DFT results

rMS-RPBEl predicts that orthorhombic intermetallic RuIr5 (space group Cmmm, orthorhombic) has a DOS within ~0.2 eV of EF of 0.848 states/eV per atom. r2SCAN+SOC gives a (001)-oriented surface of monoclinic Sc2W2C3 (scandium tungsten carbide) (space group C2/m, monoclinic) (10.3 Å thin film) an E_vac − EF of 4.37 eV. r2SCAN+rVV10 gives the (110) surface of CdSbO2Cl (space group P21/m) (13.2 Å film) an ionization potential (IP) of 6.48 eV. r2SCAN meta-GGA predicts that monoclinic Br3 Cs2 I2 Tl3 (space group C2/m, monoclinic) has a ΔHf of -1.38 eV/atom. Stillinger-Weber (force field) predicts that Cd6Te3S2Se (space group Cm) has a V/N of 29.6 A^3/atom. PBEsol+DMFT gives monoclinic AgCrTiS4 (silver chromium titanium sulfide) (space group P2, monoclinic) a maximum PM-phase persistent d-shell moment of 3.050 μ_B and a maximum instantaneous local moment of a d shell of 3.284 μ_B. r2SCAN meta-GGA predicts that the (010) surface of MgPdF4 (space group Cmmm) (13.3 Å film) has an E_vac − EF of 6.42 eV. HISS predicts that monoclinic Ga2 In3 P4 Sb1(010) surface (space group Cm, monoclinic) (6.2 Å thin film) has a conduction band minimum below the vacuum level of 4.51 eV. HSE06 hybrid DFT predicts that orthorhombic ZrMoO4 (zirconium molybdenum oxide) (space group Cmmm, orthorhombic) has a magnetic moment per atom of 0.33 Bohr magnetons per atom. rVV10 predicts that trigonal H2 S2 Sr1 (space group P-3m1, trigonal) has an electron band mass of 0.60 m_0. DFT (PBEsol) gives tetragonal Ag1 F1 H5 Sb1 (space group I4mm, tetragonal) (remark: doubtful: the cell and its end members may not have kept one structure) an enthalpy of mixing ΔH_mix from the Fm-3m end members AgSbF6 and AgSbH6 of -1.121 meV per atom. r2SCAN meta-GGA gives substitutional Ga on the Pb site in orthorhombic lead dichloride (1 of 8 replaced) a computed maximum gap around the Fermi energy of 1.626 eV and a computed energy gap between occupied and unoccupied states of 1.227 eV. When undoped PbCl2 (orthorhombic, Pnma) is measured, the band gap is 4.88 eV (298 K). MGGAC predicts that monoclinic Al2 S2 Se1 (space group C2/m, monoclinic) has a computed band-gap energy of 3.08 eV. optPBE-vdW predicts that orthorhombic KRbAg2O4 (potassium rubidium silver oxide) (space group Amm2, orthorhombic) has a ΔHf of -0.86 eV/atom. PET-MAD-S 1.6 (machine-learned potential) gives substitutional Ag on the Cu site (next to 8 Al, 1 Cu and 5 Ir) in tetragonal intermetallic Ir2Ni3Cu3Al8 (space group P4mm, tetragonal) (1 of 6 replaced) a substitution energy E_sub of 0.79 eV. LMBJ predicts that tetragonal In6 S12 Se2 Te1 (space group I4/m, tetragonal) has a computed band-gap energy of 2.17 eV. MACE-MPA-0 (machine-learned potential) predicts that the (110) surface of HfCrRuAl (space group F-43m) (11.0 Å film) has a surface energy σ of 1.75 J/m². HSE06 hybrid DFT predicts that substitutional Pb on the Ru site (site 1 of 2) in orthorhombic Ru2Si (ruthenium silicide) (space group Pnma, orthorhombic) (6.25% Pb doping) has a DOS within ~0.4 eV of EF of 0.438 states/eV per atom. r2SCAN+SOC predicts that a neutral vacancy on the Y sublattice (17-fold site) in monoclinic intermetallic Y3Zn9Al2 (space group C2/m, monoclinic) (simulation box of 28 atoms) has a DOS within ~0.4 eV of EF of 0.455 states/eV per atom. r2SCAN+D3(BJ) gives rhombohedral intermetallic Cu6Zn(10-11) surface (space group R-3, rhombohedral) (12.7 Å thin film) a surface energy σ of 2.43 J/m². r2SCAN+SOC predicts that tetragonal intermetallic Mg2YAu2(100) surface (space group I4/mmm, tetragonal) (6.1 Å thin film) has an E_vac − EF of 3.63 eV. DFT (PBEsol) gives substitutional Ag on the Mg site in orthorhombic intermetallic CaMg2Ir (space group Cmcm, orthorhombic) (1 of 16 replaced) a substitution energy E_sub of 0.53 eV. DFT (PBEsol) predicts that hexagonal intermetallic EuHg3(0001) surface (space group P6_3/mmc, hexagonal) (10.1 Å thin film) (remark: not the ground state) has a surface energy σ of 0.64 J/m². r2SCAN meta-GGA predicts that tetragonal Ga2 Ge1 S1(110) surface (space group I-42d, tetragonal) (11.9 Å thin film) has an ionization potential (IP) of 5.12 eV.